Calculated properties

optB88-vdW//rev-vdW-DF2 run on reaction Co(acac)2* → Co(CH3C(O)CHC(CH2)O)(acac)* + H* on Co/Si-terminated CoSi(100) precovered with 6.4 Cl per nm², 1.56 nm² cell, acac: acetylacetonate (remark: the same calculation in rev-vdW-DF2 missed its lab check on clean surfaces' barriers; it binds differently on the clean surface) finished: coverage-induced shift of the transition-state energy from its clean-surface value, both relative to the gas phase = 2.34 eV